DFT results

When the splitting of surface-bound SiH<sub>3</sub>Cl into surface-bound SiH<sub>2</sub>Cl and H on the Ni/Si-terminated (111) face of NiSi already carrying 8.6 CO adsorbates per square nanometer (periodic surface cell of 1.16 square nanometres) is calculated with r2SCAN+rVV10//rev-vdW-DF2 (remark: not checked against measurements; the surface itself rearranges; the layer rearranges into a higher form than its reference, and a lower one may exist), the reaction energy E<sub>rxn</sub>, non-interacting separate adsorbates is -0.20 eV.

We ran r2SCAN on r2SCAN+rVV10 geometries on the reaction Si-H + HCl → Si-Cl + H2 of one molecule with one Si-H bond in hydrogenated amorphous silicon carbonitride (SiCN:H) with 21% H (modelled as Si46N32C26H28) (at one 1.49 Å bond picked as typical, with the attacked Si bonded to 1 H, 1 N and 2 C, and the leaving H to 1 Si) (remark: the same calculation in r2SCAN+rVV10 missed its lab check on reaction energies; the glass is a bond-switching model; other bonds change too; this glass's gap and easiest reactions may be those of defects) and found that its overall reaction energy from the separated molecule and glass to the reacted glass and gaseous by-product (negative if exothermic) is -0.80 eV.

We ran r2SCAN on r2SCAN+rVV10 geometries on the reaction Nb-O + CH3OH → Nb-OCH3 + H-O of one molecule with one Nb-O bond in Nb<sub>2</sub>O<sub>5</sub> in non-crystalline form (one bond chosen for a low-lying TS, d(Nb–O) = 3.39 Å, ∠Nb–O–Nb = 113° and 134° from this bond, 5 O on the attacked Nb, 2 Nb on the leaving O) (remark: the same calculation in r2SCAN+rVV10 missed its lab check on reaction energies; a learned potential made the glass; other bonds change too; the search is unsure in glasses with a metal; the attacked bond doesn't fully break; counted from a lower form of the glass) and found that its energy of the product minus that of the free molecule plus the empty glass is -0.18 eV.

We ran optB88-vdW//rev-vdW-DF2 on the reaction SiH2CH3* → CH3* + SiH2* on Si/Ti-terminated C54-TiSi2(131) (axes a < b < c) (remark: not checked against measurements) and found that its reaction energy E<sub>rxn</sub>, non-interacting separate adsorbates is 0.14 eV.